Calculated properties

1,3-dimethylimidazol-2-ylidene adsorbed on TiN(111), with a full layer of O in the places of the next N, and H on one O in three, coverage 1.08 per nm², reacted: C5H9N2 (with H from the surface, unbound) / rev-vdW-DF2 (remark: an idealized termination) / min. d(C–H), adsorbate C to surface H: 1.08 Å